(11-20) HNiOCl surface in P63mc, #186, 8.3 Å thick
functional: SOGGA
remark: doubtful: it includes the strain energy of another functional's geometry
surface energy σ: 0.46 J m⁻²

(001) LiRuO3 surface in Pnma, #62, 10.0 Å thick
functional: r2SCAN
average nearest-neighbor distance: 1.850 angstrom
film thickness measured between the outermost atomic centers: 10.18 angstrom
shortest interatomic distance: 1.683 angstrom

SiSO in I212121, #24
functional: HSE06
K_0: 32 GPa

(101) Mg4GaSn surface in P4/mmm, #123, 3.8 Å thick
functional: r2SCAN
electronic density of states near the Fermi level (within about 0.2 eV): 0.549 states/eV per atom

(100) Bi2Se2Te surface in Immm, #71, 10.6 Å thick
functional: optB88-vdW
remark: doubtful: it includes the strain energy of another functional's geometry
surface energy σ: 0.48 J m⁻²

Y2MnGa8 in Cmmm, #65
functional: v2-sregTM
electronic density of states near the Fermi level (within about 0.4 eV): 0.433 states/eV per atom
spin polarization near the Fermi level: -25.87 %
largest on-site spin moment: 1.956 μB

Au2Ag7InSn2 in P3m1, #156
functional: BEEF-vdW
electronic density of states near the Fermi level (within about 0.4 eV): 0.303 states/eV per atom

HfS2, sheet
functional: PBEsol
theoretical largest energy gap near the Fermi level: 1.099 eV
theoretical energy gap between occupied and unoccupied states: 1.099 eV

Pt5Al in C2/m, (100) surface, 17.2 Å film
functional: r2SCAN
surface energy σ: 1.71 J m⁻²

Rb2TlP in Amm2, #38
functional: PBEsol
average volume per atom: 36.9 Å^3/atom

GaAl3N3As in P3m1, neutral As vacancy, 32-atom cell, from the pure elements
functional: r2SCAN+SOC
defect formation energy: -0.32 eV

Fe2AgS3, (001) slab, approx. thickness 11 Å, Se instead of the outermost S
functional: vdW-DF-cx
remark: doubtful
electronic density of states near the Fermi level (within about 0.2 eV): 0.715 states/eV per atom
spin polarization near the Fermi level: -1.40 %
largest on-site spin moment: 2.375 μB

(010) SnSi3C surface in Imm2, #44, 5.6 Å thick
functional: r2SCAN+SOC
electronic density of states near the Fermi level (within about 0.2 eV): 0.312 states/eV per atom

ordered MgSe0.5Te0.5 in R3m, #160
functional: HSE06
average volume per atom: 29.9 Å^3/atom

Y3Rh2AgIn3 in P31m, #157, neutral Y on the Rh site (YRh), 27-atom supercell
functional: PBEsol
electronic density of states near the Fermi level (within about 0.4 eV): 0.598 states/eV per atom

Hf5Sn4 in P63/mcm, #193, neutral Hf vacancy (VHf) (7-fold site), 36-atom supercell, Hf-rich conditions
functional: r2SCAN
defect formation energy: 1.86 eV

Mg2Pd3Sn in P-3m1, #164
functional: r2SCAN
electronic density of states near the Fermi level (within about 0.2 eV): 0.329 states/eV per atom

PbTe in Cmcm, #63
functional: PBEsol
lattice constant a: 4.492 angstrom
cell parameter along the b axis: 7.728 angstrom
c-axis length: 7.810 angstrom
crystal density: 8.203 g/cc
average nearest-neighbor distance: 3.238 angstrom
average distance between Te and its 6 nearest neighbours: 3.239 angstrom
experimental value: PbTe (cubic, Fm-3m): density = 8219 kg/m³ (300 K)

ZrP2O7 in Pnnm, #58, Si-on-P substitution (SiP), substituted fraction x = 1/8
functional: r2SCAN+rVV10
substitution energy E_sub: 0.95 eV

(001) aragonite CaCO3 surface in Pnma, #62, 11.9 Å thick
functional: HISS
theoretical min. direct gap: 6.361 eV

Cu2HgSiS4 in Pmn21, Au substituting for Si, 1 in 4
functional: LDA
theoretical largest energy gap near the Fermi level: 0.287 eV
theoretical energy gap between occupied and unoccupied states: 0.000 eV

La2Pd4AgSi3 in P-4m2, #115, Cu-on-Pd substitution (CuPd) (site 2 of 3), substituted fraction x = 1/16
functional: HSE06
substitution energy E_sub: 1.22 eV

(001) Ni5SnAs2 surface in Immm, #71, 5.6 Å thick
functional: r2SCAN
work function φ: 5.13 eV

VMo2TaS8 in P-6m2, #187
functional: LDA
electronic density of states near the Fermi level (within about 0.4 eV): 0.348 states/eV per atom
spin polarization near the Fermi level: -7.45 %
largest on-site spin moment: 0.617 μB

La6PtSe5 in C2/m, Sr substituting for La (site 1 of 2), 1 in 18
functional: HSE06
electronic density of states near the Fermi level (within about 0.4 eV): 0.473 states/eV per atom

(001) Cr3Mn4 surface in I4/mmm, #139, 9.7 Å thick
functional: r2SCAN+rVV10
electronic density of states near the Fermi level (within about 0.2 eV): 1.027 states/eV per atom

CsRbK4O2Cl2 in P4/m
functional: r2SCAN
remark: doubtful
hole conductivity effective mass (directional harmonic mean): 0.964 m_0

LaY3Si4 in Amm2, #38
functional: r2SCAN
K_0: 82 GPa

Li2CaHfF8 in I-4, #82, O-on-F substitution (OF) (next to 1 Hf and 1 Li), substituted fraction x = 1/32
functional: PBEsol
substitution energy E_sub: 3.94 eV

Y6ZnTe2 in P-62m, #189, neutral Zn on the Te site (ZnTe), 27-atom supercell
functional: SCAN+rVV10
electronic density of states near the Fermi level (within about 0.4 eV): 1.213 states/eV per atom

Ca4Al2N in I41/amd, (110) surface, 8.5 Å film
functional: PBEsol
theoretical energy band gap: 0.00 eV

Ga6P3As2Sb in Cm, #8, S-on-As substitution (SAs) (site 2 of 2), substituted fraction x = 1/6
functional: r2SCAN
remark: doubtful
substitution energy E_sub: 0.27 eV